Simulation summary

Q: What does r2SCAN+rVV10 give for a shorted capacitor of polar (Pca21) Hf0.5Zr0.5O2 (001) on Ti-ended TiN(111) and under Au(111) (8 cation planes thick, ordered alloy, rock-salt TiN and fcc Au strained to fit the film, abrupt single-domain model, polarization counted from cubic fluorite, polarized away from the top interface, planes counted from the interface that the polarization points away from) (remark: not checked against measurements; the film became distorted at an interface)?
A: The density of states at the Fermi level in cation plane 1 is 0.010 per eV per cation, the density of states at the Fermi level in cation plane 2 is 0.00092 per eV per cation, the density of states at the Fermi level in cation plane 3 is 7e-05 per eV per cation, the density of states at the Fermi level in cation plane 4 is 2.6e-05 per eV per cation, the density of states at the Fermi level in cation plane 5 is 0.00028 per eV per cation and the density of states at the Fermi level in cation plane 6 is 0.0054 per eV per cation.

Task: estimate the r2SCAN+rVV10 result for a short-circuited RuO2(101)/AlN(0001)/RuO2(101) capacitor with a wurtzite film and O-terminated electrodes (8 cation planes thick, rutile RuO2 strained to fit the film, single domain, polarized from bottom to top, with one N vacancy in the outermost layer at the bottom interface, one per 50 Å², neutral cell, planes counted from the interface that the polarization points away from) (remark: not checked against measurements; an electrode reconstructed; the defect may be spread over several sites).
Answer: density of states at the Fermi level in cation plane 1 0.0071 per eV per cation, density of states at the Fermi level in cation plane 2 0.00091 per eV per cation, density of states at the Fermi level in cation plane 3 0.00011 per eV per cation, density of states at the Fermi level in cation plane 4 1.6e-05 per eV per cation, density of states at the Fermi level in cation plane 5 3.6e-05 per eV per cation and density of states at the Fermi level in cation plane 6 0.00025 per eV per cation

Task: estimate the r2SCAN+rVV10 result for a shorted capacitor of monoclinic (P21/c) ZrO2 (001) between N-ended TiN(111) electrodes (8 cation planes thick, clamped to the polar phase's lattice, twofold axis a along the polar phase's long axis, rock-salt TiN strained to fit the film, abrupt single-domain model, planes counted from an interface, mean of both sides) (remark: not checked against measurements; the film didn't stay uniform, so its phase and any polarization are only the starting ones; an electrode reconstructed).
Answer: density of states at the Fermi level in cation plane 1 0.0060 per eV per cation, density of states at the Fermi level in cation plane 2 0.0001465 per eV per cation, density of states at the Fermi level in cation plane 3 9.4e-06 per eV per cation and density of states at the Fermi level in cation plane 4 6e-07 per eV per cation

Q: What does r2SCAN+rVV10 give for a parallel-plate capacitor of wurtzite-type Al0.67Sc0.33N(0001) with both Pt(111) plates grounded (8 cation planes thick, ordered alloy with zigzag chains of the rarer cation, fcc Pt strained to fit the film, abrupt single-domain model, polarized from bottom to top, with one added H atom in the layer of cation plane 5 from the bottom, one per 55 Å², neutral cell, planes counted from the interface that the polarization points away from) (remark: not checked against measurements)?
A: The density of states at the Fermi level in cation plane 1 is 0.020 per eV per cation, the density of states at the Fermi level in cation plane 2 is 0.0032 per eV per cation, the density of states at the Fermi level in cation plane 3 is 0.00036 per eV per cation, the density of states at the Fermi level in cation plane 4 is 9.8e-05 per eV per cation, the density of states at the Fermi level in cation plane 5 is 0.00020 per eV per cation and the density of states at the Fermi level in cation plane 6 is 0.00053 per eV per cation.

Q: What does r2SCAN+rVV10 give for an orthorhombic (Pca2_1) Hf0.5Zr0.5O2(001) ferroelectric capacitor with W(110) electrodes at zero bias (thickness 8 cation planes, ordered alloy, bcc W electrodes strained onto the film, abrupt single-domain, P with respect to cubic fluorite, polarized bottom→top, an extra H atom sitting between cation planes 6 and 7 counted from the bottom, one per 79 Å², no net cell charge, planes counted from the interface the polarization points away from) (remark: not checked against measurements)?
A: The density of states at the Fermi level in cation plane 1 is 0.10 per eV per cation, the density of states at the Fermi level in cation plane 2 is 0.0060 per eV per cation, the density of states at the Fermi level in cation plane 3 is 0.00032 per eV per cation, the density of states at the Fermi level in cation plane 4 is 2.7e-05 per eV per cation, the density of states at the Fermi level in cation plane 5 is 5.5e-05 per eV per cation and the density of states at the Fermi level in cation plane 6 is 0.00068 per eV per cation.

Q: What does r2SCAN+rVV10 give for an orthorhombic (Pca2_1) HfO2(001) ferroelectric capacitor with W(110) electrodes at zero bias (8 cation planes thick, bcc W strained to fit the film, abrupt single-domain model, polarization counted from cubic fluorite, with 1/2 O removed and 1/2 N added for each outermost cation at its top interface, polarized away from the top interface, planes counted from the interface that the polarization points away from) (remark: not checked against measurements)?
A: The density of states at the Fermi level in cation plane 1 is 0.088 per eV per cation, the density of states at the Fermi level in cation plane 2 is 0.0035 per eV per cation, the density of states at the Fermi level in cation plane 3 is 0.00028 per eV per cation, the density of states at the Fermi level in cation plane 4 is 2.1e-05 per eV per cation, the density of states at the Fermi level in cation plane 5 is 5.3e-05 per eV per cation and the density of states at the Fermi level in cation plane 6 is 0.00062 per eV per cation.

Q: What does r2SCAN+rVV10 give for tetragonal (P4mm) PbZr0.5Ti0.5O3(001) sandwiched between short-circuited Ag(001) electrodes (16 cation planes thick, ending in (Zr,Ti)O2 below and PbO above, ordered alloy, fcc Ag strained to fit the film, single domain, polarized toward the top interface, planes counted from the interface that the polarization points away from) (remark: not checked against measurements)?
A: The density of states at the Fermi level in cation plane 1 is 0.0079 per eV per cation, the density of states at the Fermi level in cation plane 2 is 0.00095 per eV per cation, the density of states at the Fermi level in cation plane 3 is 0.00049 per eV per cation, the density of states at the Fermi level in cation plane 4 is 1.6e-05 per eV per cation, the density of states at the Fermi level in cation plane 5 is 2.5e-05 per eV per cation and the density of states at the Fermi level in cation plane 6 is 4.3e-07 per eV per cation.

Q: What does r2SCAN+rVV10 give for an orthorhombic (Pca2_1) ZrO2(001) ferroelectric capacitor with W(110) electrodes at zero bias (8 cation planes thick, bcc W strained to fit the film, abrupt single-domain model, polarization counted from cubic fluorite, with 1/2 N added for each outermost cation at its top interface, polarized toward the top interface, planes counted from the interface that the polarization points away from) (remark: not checked against measurements)?
A: The density of states at the Fermi level in cation plane 1 is 0.093 per eV per cation, the density of states at the Fermi level in cation plane 2 is 0.0058 per eV per cation, the density of states at the Fermi level in cation plane 3 is 0.00029 per eV per cation, the density of states at the Fermi level in cation plane 4 is 2.3e-05 per eV per cation, the density of states at the Fermi level in cation plane 5 is 2.5e-05 per eV per cation and the density of states at the Fermi level in cation plane 6 is 0.00037 per eV per cation.

Q: What does r2SCAN+rVV10 give for a short-circuited NbN(111)/Al0.86B0.14N(0001)/NbN(111) capacitor with a wurtzite film and N-terminated electrodes (t = 8 cation planes, chain-ordered alloy with zigzag chains of the less abundant cation, B1 NbN lattice-matched to the film by strain, single domain, numbering starting at the interface P points away from) (remark: not checked against measurements; an electrode reconstructed; an interface reacted)?
A: The density of states at the Fermi level in cation plane 1 is 0.00049 per eV per cation, the density of states at the Fermi level in cation plane 2 is 4.6e-05 per eV per cation, the density of states at the Fermi level in cation plane 3 is 5.3e-06 per eV per cation, the density of states at the Fermi level in cation plane 4 is 3.9e-06 per eV per cation, the density of states at the Fermi level in cation plane 5 is 2.5e-05 per eV per cation and the density of states at the Fermi level in cation plane 6 is 0.00015 per eV per cation.

Q: What does r2SCAN+rVV10 give for ferroelectric orthorhombic (Pca2_1) Hf0.5Zr0.5O2(111) sandwiched between short-circuited Pt(111) electrodes (6 cation planes thick, ordered alloy, fcc Pt strained to fit the film, abrupt single-domain model, polarization counted from cubic fluorite, polarized from bottom to top, with one O vacancy just above cation plane 4 from the bottom (by its place in the cubic fluorite), on a site that is fourfold in the bulk, one per 45 Å², neutral cell, planes counted from the interface that the polarization points away from) (remark: not checked against measurements; an electrode reconstructed)?
A: The density of states at the Fermi level in cation plane 1 is 0.035 per eV per cation, the density of states at the Fermi level in cation plane 2 is 0.0023 per eV per cation, the density of states at the Fermi level in cation plane 3 is 0.00023 per eV per cation, the density of states at the Fermi level in cation plane 4 is 0.00059 per eV per cation, the density of states at the Fermi level in cation plane 5 is 0.0038 per eV per cation and the density of states at the Fermi level in cation plane 6 is 0.057 per eV per cation.

Q: What does r2SCAN+rVV10 give for tetragonal (P4mm) PbZr0.5Ti0.5O3(001) sandwiched between short-circuited Ir(001) electrodes (16 cation planes thick, ending in (Zr,Ti)O2 below and PbO above, ordered alloy, fcc Ir strained to fit the film, abrupt single-domain model, polarized toward the top interface, planes counted from the interface that the polarization points away from) (remark: not checked against measurements)?
A: The density of states at the Fermi level in cation plane 1 is 0.071 per eV per cation, the density of states at the Fermi level in cation plane 2 is 0.0028 per eV per cation, the density of states at the Fermi level in cation plane 3 is 0.00078 per eV per cation, the density of states at the Fermi level in cation plane 4 is 0.00010 per eV per cation, the density of states at the Fermi level in cation plane 5 is 1.8e-05 per eV per cation and the density of states at the Fermi level in cation plane 6 is 6.7e-06 per eV per cation.

Q: What does r2SCAN+rVV10 give for an orthorhombic (Pca2_1) Hf0.5Zr0.5O2(001) ferroelectric capacitor with Nb(110) electrodes at zero bias (8 cation planes thick, ordered alloy, bcc Nb strained to fit the film, abrupt single-domain model, polarization counted from cubic fluorite, polarized from bottom to top, with one O moved from the film's outermost layer into the electrode at the top interface, one per 79 Å², neutral cell, planes counted from the interface that the polarization points away from) (remark: not checked against measurements)?
A: The density of states at the Fermi level in cation plane 1 is 0.14 per eV per cation, the density of states at the Fermi level in cation plane 2 is 0.0085 per eV per cation, the density of states at the Fermi level in cation plane 3 is 0.00076 per eV per cation, the density of states at the Fermi level in cation plane 4 is 9e-05 per eV per cation, the density of states at the Fermi level in cation plane 5 is 0.00016 per eV per cation and the density of states at the Fermi level in cation plane 6 is 0.0019 per eV per cation.

Q: What does r2SCAN+rVV10 give for a short-circuited NbN(111)/Al0.86Sc0.14N(0001)/NbN(111) capacitor with a wurtzite film and Nb-terminated electrodes (8-cation-layer monodomain film, minority cations ordered in zigzag chains, sharp interfaces, NaCl-type NbN electrodes strained to the film lattice, layer index increasing in the direction of the polarization) (remark: not checked against measurements)?
A: The density of states at the Fermi level in cation plane 1 is 0.018 per eV per cation, the density of states at the Fermi level in cation plane 2 is 0.0013 per eV per cation, the density of states at the Fermi level in cation plane 3 is 0.00014 per eV per cation, the density of states at the Fermi level in cation plane 4 is 2.5e-05 per eV per cation, the density of states at the Fermi level in cation plane 5 is 5.6e-05 per eV per cation and the density of states at the Fermi level in cation plane 6 is 0.00060 per eV per cation.